{"compound": "amorphous In-Zn mixed oxide with a molar In-to-Zn ratio of 1:2", "system": "O atom (bonded to 2 In and 2 Zn; 2.81 Å from the defect) at interstitial H (charge +1; as a hydroxyl; nearest metals Zn at 2.4 Å, Zn at 2.6 Å, Zn at 2.6 Å, In at 2.7 Å and In at 2.8 Å)", "method": "r2SCAN meta-GGA", "remark": "not checked against measurements; a learned potential made the glass; without the cell's charged background, about 0.2 eV higher per unit of positive charge; with the core hole its sign may differ", "initial-state contribution to the O 1s binding energy shift from the average over O atoms in the defect-free film [eV]": 0.24, "O 1s binding energy shift in the initial-state approximation, relative to the same atom without the defect [eV]": 0.13}
{"compound": "Hf_Co in CoSi(100) (Co/Si-terminated, site depth 0.1 Å)", "method": "r2SCAN+rVV10 on rescaled rev-vdW-DF2 geometries", "remark": "the same calculation in rev-vdW-DF2 missed its lab check on pure metals; the slab may have a lower magnetic state; the clean slab may be magnetic", "reaction energy for substituting Hf for Co, consuming solid Hf and forming ferromagnetic solid Co [eV]": 0.50}
{"compound": "acid dissociation C4H14N3⁺ ⇌ C4H13N3 + H⁺ in water", "system": "ligand, in any protonation state: diethylenetriamine", "method": "ωB97M-V/SMD//B3LYP-D4 with 12 explicit outer waters", "remark": "the method's mean absolute error on like measurements is 1.1 log units", "acidity constant pK_a at 25 °C": 9.3, "standard Gibbs free energy of reaction at 25 °C [kJ mol⁻¹]": 53.3}
{"compound": "the aqueous cleavage of the Si-N bond of Si(OH)3-NHSiH3 (a cluster model of silicon nitride) by HF", "system": "3 further explicit waters, etchant at 1 mol/L, associative path", "method": "r2SCAN-D4/SMD//B3LYP-D4", "remark": "this method missed its lab check", "complexation free energy at 25 °C (reactant complex minus separated reactants) [kJ mol⁻¹]": 13.1, "ΔG‡(TS1) vs. separated reactants (Si–F formation, 25 °C) [kJ mol⁻¹]": 39.7, "free energy of the adduct intermediate relative to the isolated reactants at 25 °C [kJ mol⁻¹]": -12.2, "Gibbs energy of the Si–N cleavage transition state (TS2) at 25 °C measured from the reactants at infinite separation [kJ mol⁻¹]": -4.8, "ΔG of the product complex vs. separated reactants (25 °C) [kJ mol⁻¹]": -43.9}
{"compound": "free-standing HfO2 slab (parent phase: polar orthorhombic Pca21, orientation: (001), cation layers: 6)", "system": "polar axis c, 1×2 cell, with 2 × (OH⁻ added on the positive face and H⁺ added on the negative face), doped with 2 Al for Hf and 1 O vacancy per 52 Å² cell, dopants in the outermost cation layer at the polarization's positive face", "method": "r2SCAN on r2SCAN+rVV10 geometries", "remark": "not checked against measurements; includes a lasting rearrangement of the host; sensitive to the arrangement of H", "ΔE_vac(doped) − ΔE_vac(undoped) with ΔE_vac taken as positive minus negative polar face [eV]": -0.96}
{"compound": "bare TiN(100)", "system": "reaction aniline → NHPh* + H* (by N-H scission, with the H going to the surface's N), 1.16 nm² cell", "method": "r2SCAN+rVV10", "d_TS(H–N) of the bond formed in the reaction [Å]": 1.25, "d_TS(N–H) of the bond cleaved in the reaction [Å]": 1.37, "minimum possible magnitude of the transition state's imaginary frequency [1/cm]": 1230}
{"compound": "SiCl4 adsorbed on fluorinated monoclinic HfO2(001), with 7.6 bridging F per nm²", "system": "coverage 0.95 per nm², reacted: split into SiCl3 (on Hf and O) and Cl (on Hf), 1 Si-Cl bond opened", "method": "HSE06-D3//r2SCAN+rVV10", "remark": "not checked against measurements; one of several forms of this termination; the surface is metastable, as it has a lower form; other products may be lower", "adsorption energy with surface reaction, referenced to the gas-phase molecule (exothermic negative) [eV]": -1.78}
{"compound": "bare Ru(0001)", "system": "reaction [C6H13S]* + RuO4 → [C6H13S]ORuO3* at a full inhibitor layer of hexanethiol (bound by HexSH → C6H13S* + ½ H2; 5.7 per nm²), 1.57 nm² cell", "method": "rev-vdW-DF2//r2SCAN+rVV10", "remark": "not checked against measurements; the top may be a constrained point on the way into the layer", "E_TS relative to the separated reactants [eV]": 0.03}
{"compound": "β-Si3N4(0001) with 6.0 NH2 and 6.0 NH per nm²", "system": "band of the C-H stretch of CH bonded to two C and Hf (5 modes per cell) at the reacting site after the step N-H* + HfCp(NMe2)3 → N-Hf(C5H5)(NMe2)2* + HNMe2, 1.5 nm² cell", "method": "rev-vdW-DF2", "remark": "not checked against measurements; the product may have lower forms", "infrared intensity per cell for polarization perpendicular to the surface [km/mol]": 2.8}
{"compound": "TaN", "space_group": "P-6m2", "system": "Ru diffusion via vacancies, on N's site, paired with a vacancy of N", "method": "optB86b-vdW on r2SCAN geometries", "remark": "the same calculation in r2SCAN missed its lab check; may not be converged with the cell's size", "E_a for diffusion at constant c_v [eV]": 1.56}
{"compound": "H-terminated Ge(110) (one H per surface Ge atom)", "system": "etch step (*Ge)(*GeH)2GeH + HF(g) + H2O(g) → (*Ge)(*GeH)GeHF + *GeH2 + H2O(g) (HF breaking the Ge-Ge chain bond, with H2O as the proton's relay), 1.36 nm² cell", "method": "transition-state theory on HSE06-D3(BJ)//r2SCAN+rVV10 with a ωB97M-V cluster correction", "remark": "r2SCAN+rVV10 missed its lab check on barriers; a lower path may exist", "log10 of the elementary-step rate constant in s⁻¹ from the adsorbed state at T = 25 °C": -27.6, "log10 of the elementary-step rate constant in s⁻¹ from the adsorbed state at T = 250 °C": -11.4, "log10 of the elementary-step rate constant in s⁻¹ from the adsorbed state at T = 600 °C": -2.8}
{"compound": "He + Cs system (two neutral atoms in free space)", "system": "lowest electronic state found, relative to the separate atoms", "method": "scalar-relativistic Hartree-Fock", "remark": "not checked against measurements", "interatomic potential energy U(r) at r = 0.8 Å [eV]": 72.82, "interatomic potential energy U(r) at r = 0.9 Å [eV]": 49.12, "interatomic potential energy U(r) at r = 1 Å [eV]": 34.38, "interatomic potential energy U(r) at r = 1.1 Å [eV]": 24.83, "interatomic potential energy U(r) at r = 1.2 Å [eV]": 18.31, "interatomic potential energy U(r) at r = 1.3 Å [eV]": 13.62}
{"compound": "wurtzite ZnO", "system": "vacancy–Mg defect pair (V_{Zn}–Mg_{Zn}), charge -1, spin 1/2, about Cs symmetry, nucleus: Zn with 4 O at 1.93 to 2.00 Å, 2.0 Å from the atom with the most spin, mean of 2 alike", "method": "DD-PBE0 on HSE06 geometries", "remark": "the isotropic part lacks core polarization", "isotropic hyperfine coupling constant of ⁶⁷Zn [MHz]": -18.2, "⁶⁷Zn anisotropic hyperfine constant b (A∥ = a + 2b) [MHz]": -1.74}
{"compound": "a-InGaZnO4 cooled at a rate of 3 × 10¹² K/s", "system": "In atom (bonded to 5 O; 3.90 Å from the defect) at an O vacancy holding one H (charge -1; as H on metal; the missing O was bonded to 2 In, 1 Ga and 1 Zn; nearest metals In at 1.3 Å, In at 2.1 Å, Ga at 2.3 Å, Zn at 2.7 Å and Ga at 3.4 Å)", "method": "r2SCAN meta-GGA", "remark": "not checked against measurements; a learned potential made the glass; metals trap two of the electrons, and in HSE06 such forms are almost never as stable as charge +1; without the cell's charged background, about 0.2 eV higher per unit of positive charge; with the core hole its sign may differ", "initial-state contribution to the In 1s binding energy shift from the average over In atoms in the defect-free film [eV]": 0.12, "In 1s binding energy shift in the initial-state approximation, relative to the same atom without the defect [eV]": -0.04}
{"compound": "amorphous In-Ga-Zn oxide (In:Ga:Zn = 3:2:1)", "system": "O atom (bonded to 1 In, 1 Ga and 1 Zn; 2.85 Å from the defect) at an O vacancy holding two H (charge +2; as one H on metal and a hydroxyl; the missing O was bonded to 2 In, 1 Ga and 1 Zn; nearest metals Ga at 1.9 Å, Zn at 2.4 Å, In at 2.7 Å, In at 3.0 Å and In at 3.7 Å)", "method": "r2SCAN meta-GGA", "remark": "such values missed their lab check; a learned potential made the glass", "¹⁷O NMR quadrupolar coupling parameter C_Q [MHz]": 5.28, "asymmetry parameter η of the electric field gradient tensor": 0.58}
{"compound": "bare Mo(110)", "system": "(cyclopentadienyl)tris(dimethylamido)hafnium adsorbed, 1.12 nm² cell", "method": "r2SCAN+rVV10", "change in surface dipole moment per simulation cell upon adsorption (positive when its positive end faces outward) [e Å]": 1.03, "work function change upon adsorption [eV]": -1.71, "zero-point vibrational energy correction to E_ads [eV]": 0.01, "entropy change upon adsorption within the harmonic approximation, T = 250 °C, p = 1 bar [J/(mol K)]": -296}
{"compound": "first transition structure for scission of the Si-Ge bond of Si(GeH3)(OH)2-GeH3, a molecular model of SiGe, by the F⁻ ion in water", "system": "3 further explicit waters, etchant at 1 mol/L, associative path; at this point: Si-F forms", "method": "ωB97M-V/SMD//B3LYP-D4", "Si-Ge WBO (bond to leaving group)": 0.92, "charge of the central Si in Knizia's intrinsic atomic orbital scheme [e]": 1.17, "partial charge on the leaving germanium from intrinsic atomic orbital analysis [e]": 0.18, "Si-F WBO (bond being formed)": 0.17}
{"compound": "CHOH adsorbed on Rh(211) precovered with 1.7 hfac per nm²", "system": "1.78 nm² cell, hfac: hexafluoroacetylacetonate", "method": "RPBE//rev-vdW-DF2", "remark": "the same calculation in rev-vdW-DF2 missed its lab check on clean surfaces; the search may have missed a lower arrangement of the layer", "energy of formation from CH4(g), H2O(g) and H2(g) [eV]": 1.56}
{"compound": "β-Ga2O3", "space_group": "C2/m", "system": "interstitial Ag", "method": "r2SCAN with HSE06 band edges", "remark": "a lower state may be missing", "ZPL energy for electron capture by the +2 charge state [eV]": 2.99, "relaxation energy for electron capture in charge state +2 [eV]": 0.83, "mean phonon energy ħω for electron capture at q = +2 [meV]": 67, "classical nonradiative multiphonon (NMP) barrier for electron capture in charge state +2 [eV]": 1.40, "FWHM at 300 K of the luminescence from electron capture by a centre of charge +2 [eV]": 0.60}
{"compound": "V_O near the a-Hf0.5Zr0.5O2/a-SiO2 interface", "system": "5.6 Å into the amorphous Hf0.5Zr0.5O2 from interface 1, at a site bonded to 3 Zr, Fermi level at the VBM of amorphous Hf0.5Zr0.5O2, against O2 molecules", "method": "HSE06 hybrid DFT", "remark": "one site in one model; not converged with the cell's size; not checked against measurements", "defect formation energy E_f for q = -1 [eV]": 10.65}
{"compound": "CoAl", "space_group": "Pm-3m", "system": "free-standing 1.2 nm thick (110) film, 6 atomic layers, with 8.9 Cl atoms/nm² adsorbed in an ordered layer on the top face, 300 K, current along [001]", "method": "RPBE on rescaled PBEsol geometries", "remark": "not checked against measurements; the adsorbed atoms are so close that they probably repel and overlap", "ballistic conductance normalised to width [G₀/nm]": 8.56, "Sharvin conductance per unit cross section G_Sh/A [×10¹⁵ S/m²]": 0.544, "ratio of ballistic conductance per cross-sectional area to that of the bulk": 1.17, "conductivity relative to bulk at the same constant relaxation time": 0.857, "G_bal/G_bal,clean along the same crystal direction": 0.839}
{"compound": "AlH(CH3)2_ads → Al(CH3)2_ads + H_ads on aluminum-terminated Al3Ta(110)", "method": "r2SCAN+rVV10//rev-vdW-DF2", "remark": "this method puts whole depositions too far uphill", "reaction energy for separately adsorbed reactants and products [eV]": 0.77}
{"compound": "F/Cu(111) at a coverage of 9.1 atoms/nm²", "system": "recoil ejection of CuF from the surface, kick along the outward normal to the group CuF as a whole with ligands that it shared with its neighbours, which has 9 Cu-Cu, 1 Cu-F and 2 F-Cu bonds to the surface and whose Cu lies 1.33 Å below the highest atom, 0.66 nm² cell at 0 K, one trajectory after a recoil of 6.213 eV", "method": "r2SCAN molecular dynamics", "remark": "may be off, as the trajectory didn't conserve energy well", "rise in potential energy 14.7 fs into the simulation [eV]": 0.80, "rise in potential energy 29.21 fs into the simulation [eV]": 1.29, "rise in potential energy 46.89 fs into the simulation [eV]": 2.15, "rise in potential energy 64.09 fs into the simulation [eV]": 2.79, "rise in potential energy 85.97 fs into the simulation [eV]": 3.61, "rise in potential energy 112.09 fs into the simulation [eV]": 3.83}
{"compound": "gaseous HfEt(NMe2)3", "system": "name: tris(dimethylamido)(ethyl)hafnium", "method": "binary-encounter-Bethe (BEB) theory on Hartree-Fock orbitals with an ωB97M-V threshold", "remark": "not checked against measurements; Hartree-Fock's electronic state may differ from DFT's", "k_ion (Maxwellian electrons, k_BT = 2 eV) [m³/s]": 1.1e-15, "k_ion (Maxwellian electrons, k_BT = 3 eV) [m³/s]": 7.3e-15, "k_ion (Maxwellian electrons, k_BT = 5 eV) [m³/s]": 4.4e-14, "k_ion (Maxwellian electrons, k_BT = 10 eV) [m³/s]": 2.3e-13}
{"compound": "amorphous SiO2 with 4.1 OH/nm²", "system": "reaction O-H* + SiPh(OMe)3 → O-SiPh(OMe)2* + MeOH (first ligand exchange), 1.45 nm² cell", "method": "transition-state theory on ωB97M-V//r2SCAN+rVV10", "remark": "r2SCAN+rVV10 missed its lab check on barriers; one patch of a glass that a learned potential made", "log10 k_ads→TS (k in s⁻¹) at 100 °C": -4.9, "log10 k_ads→TS (k in s⁻¹) at 200 °C": -1.2, "log10 k_ads→TS (k in s⁻¹) at 300 °C": 1.2, "log10 k_ads→TS (k in s⁻¹) at 400 °C": 2.8}
{"compound": "single Ta-for-Ni substitution in the outermost atomic layer of the Ni-terminated (100) facet of δ-Ni2Si", "system": "axes b < a < c", "method": "rev-vdW-DF2", "remark": "this method missed its lab check on pure metals; the clean slab may be magnetic; run without spin, though it may be magnetic", "reaction energy for substituting Ta for Ni, consuming solid Ta and forming ferromagnetic solid Ni [eV]": 1.57}
{"compound": "the aqueous cleavage of the Si-O bond of Si(NHSiH3)2(OH)-OSiH3 (a cluster model of silicon oxynitride) by water", "system": "3 further explicit waters, in pure water, associative path", "method": "PBE0-D3(BJ)/SMD//B3LYP-D4", "remark": "this method missed its lab check", "complexation free energy at 25 °C (reactant complex minus separated reactants) [kJ mol⁻¹]": 12.0, "free energy of the adduct intermediate relative to the isolated reactants at 25 °C [kJ mol⁻¹]": 79.8, "ΔG of the product complex vs. separated reactants (25 °C) [kJ mol⁻¹]": 24.2}
{"compound": "HCOO adsorbed on Ir(111) precovered with 11.6 F per nm²", "system": "1.03 nm² cell", "method": "RPBE//rev-vdW-DF2", "remark": "the same calculation in rev-vdW-DF2 missed its lab check on clean surfaces", "energy of formation from H2O(g), CH4(g) and H2(g) [eV]": 1.86, "ΔΔE_ads vs. clean surface (positive = weaker binding) [eV]": -0.17}
{"compound": "amorphous phase of AlN", "system": "reaction Al-N + HBr → Al-Br + H-N of one molecule with one Al-N bond, at one 1.87 Å bond picked as typical, with the attacked Al bonded to 4 N, and the leaving N to 3 Al at angles of 110° and 114° to the bond", "method": "r2SCAN on r2SCAN+rVV10 geometries", "remark": "the same calculation in r2SCAN+rVV10 missed its lab check on reaction energies; a learned potential made the glass; other bonds change too; the search is unsure in glasses with a metal; the molecule falls apart with no barrier; the attacked bond doesn't fully break", "ΔE_r with respect to the isolated gas molecule and the empty glass host (exothermic if < 0) [eV]": 3.74}
{"compound": "the reaction Ti(cyclo[CCHCHCHCHCH])* → Ti* + cyclo[CCHCHCHCHCH]* on Si-terminated TiSi(210) (axes b < c < a)", "method": "r2SCAN+rVV10//rev-vdW-DF2", "remark": "this method puts whole depositions too far uphill", "reaction energy for separately adsorbed reactants and products [eV]": 1.89}
{"compound": "gaseous WCl5(OH)", "system": "name: pentachloro(hydroxo)tungsten", "method": "ωB97M-V//ωB97X-D3(BJ)", "energy change on structural relaxation of the cation after vertical ionization [eV]": -1.14, "E(anion//anion) − E(anion//neutral) [eV]": -0.26}
{"compound": "amorphous Al2O3 with 7.2 OH/nm²", "system": "reaction O-[C4H12NSi]* + MoCl5 → O-MoCl4* + [C4H12NSi]Cl at a full inhibitor layer of bis(dimethylamino)dimethylsilane (bound by SiMe2(NMe2)2 + H* → SiC4H12N* + C2H7N; 1.8 per nm²), less one molecule per cell,, 1.11 nm² cell, gas at 10 Pa", "method": "transition-state theory on optB88-vdW//r2SCAN+rVV10", "remark": "not checked against measurements; an unconfirmed saddle; one patch of a glass that a learned potential made; other bonds change too; the slab has a lower form; with estimated vibrations", "log10 of the first-order rate constant for reaction of the adsorbed species, in s⁻¹, at 400 °C": 7.1}